| Compound | Symmetry | Case | Method | Surface energy σ [J/m2] |
|---|---|---|---|---|
| SnP2O3Cl8(100) surface | #2 | top layer Cl, then Cl and Cl | r2SCAN+rVV10 | 0.10 |
| GaPdY2(100) surface | #11 | top layer Ga, then Y | r2SCAN | 1.30 |
| Sr3Ga3Ge2NbO14(10-10) surface | #150 | top layer O, then Sr | r2SCAN | 0.98 |
| BaP2 | P21/c | (10-1) surface, ending in half a plane of Ba over Ba and P | r2SCAN+rVV10 | 0.74 |